PBEsol predicts that HfAg4Au4 in Cm, no. 8 has a formation energy per atom of -0.13 eV/atom. N12 predicts that the C_Zn defect in LiNbO3-type ZnTiO3 (sublattice concentration 1/8) has a total magnetic moment per cell of 2 μ_B and a max. atomic spin moment ms of 0.380 μ_B. SevenNet-l3i5 (machine-learned potential) gives Al3B3As4Sb2 in P3m1, no. 156 a bulk modulus of 69 GPa. PBEsol predicts that MnFe3Ni3 in R3m, no. 160 (remark: doubtful) has a formation energy per atom of 0.02 eV/atom. HSE06+D3(BJ) predicts that the neutral V_Br defect (site 2 of 3) in Zr2IBr5 in Amm2, no. 38 (32-atom supercell) has a calculated energy separation between the highest filled and lowest empty states of 0.000 eV. PBEsol+DMFT predicts that K2Ag2TiSe4 in C222, no. 21 has a maximum PM-phase persistent d-shell moment of 0.000 μ_B and a maximum instantaneous local moment of a d shell of 1.478 μ_B. HSE06 predicts that Ba8Ag2AsP in C2/m has a DOS within ~0.4 eV of EF of 0.757 states/eV per atom. r²SCAN predicts that the (100) surface of Sc2Ru3Al in Cmmm, no. 65 (thickness t = 10.8 Å) has a work function Φ of 4.30 eV. PBEsol predicts that Ba2AuN in R3m, no. 160 has an elastic stiffness c13 of 29.53 GPa, an elastic stiffness c33 of 83.69 GPa, an elastic stiffness c44 of 22.25 GPa, a VRH Poisson's ratio of 0.327, a longitudinal wave velocity of the polycrystalline aggregate of 2.893 km/s and a polycrystalline shear wave velocity of 1.466 km/s. PBEsol predicts that the Sc_Hf defect in HfPtSi in Pnma, no. 62 (sublattice concentration 1/8) has a substitution energy E_sub of -0.15 eV. HSE06 predicts that the (100) surface of MgCd4Se5 in I-4, no. 82 (thickness t = 4.8 Å) has an ionization potential of 6.44 eV. PET-OMAD-S (machine-learned potential) predicts that the neutral V_W defect (site 3 of 3) in TaW5Mo2 in Pbam, no. 55 (32-atom supercell, elemental reference states) has an E_f of 3.39 eV. PBEsol predicts that the (11-20) surface of V6Mo in R-3, no. 148 (thickness t = 5.6 Å) has a work function Φ of 4.24 eV. HSE06 predicts that the neutral Ti_Ru defect (next to 2 Al and 6 Ti) in Ti5Ru6Al in Immm, no. 71 (24-atom supercell, elemental reference states) (remark: doubtful: it includes the strain energy of another functional's geometry) has an E_f of 2.70 eV. PET-OMAD-S (machine-learned potential) predicts that YScAs in P4/nmm, no. 129 has a V/N of 21.5 Å^3/atom. r²SCAN gives the (110) surface of Fe4PtPd2Ni3 in P4mm, no. 99 (thickness t = 3.7 Å) an average distance from each atom to its closest neighbor of 2.438 angstrom, a slab thickness d between the centres of the outermost atoms of 2.393 angstrom and a minimum interatomic distance of 2.362 angstrom.